gaseous Mg(SMe)2⁺, doublet, cation of: bis(methanethiolato)magnesium
functional: ωB97X-D3(BJ)
shortest centre–ligand Mg–S bond distance: 2.224 angstrom
longest Mg–S distance from the central atom to a ligand: 2.475 angstrom
θ(S–Mg–S): 156 degrees